| Formula | Space group | Case | Functional | Remark | Result |
|---|---|---|---|---|---|
| interstitial O in a non-crystalline In-Ga-Zn mixed oxide (In:Ga:Zn = 3:1:2 by moles of metal) | - | site whose q = 0 relaxed structure is a peroxide, cation distances 1.99 Å (Zn), 2.29 Å (In) and 2.36 Å (In) for one O, 2.15 and 2.48 Å (both In) for the other, n-type limit with EF at the CBM, ½O₂ reservoir | r²SCAN | a learned potential made the glass; not checked against measurements, and a related check on crystals missed; a single hole may be bound too weakly; one site in one model | formation energy of the defect in the -1 charge state 0.32 eV |
| monoclinic ZrO2 | P21/c | Nb on Zr's site, charge 0, spin 1/2, about C1 symmetry, nucleus: Zr with 7 O at 2.05 to 2.28 Å, 3.43 Å from the atom with the most spin | r²SCAN on HSE06 geometries | - | Voronoi spin population of the atom 0.011 electrons |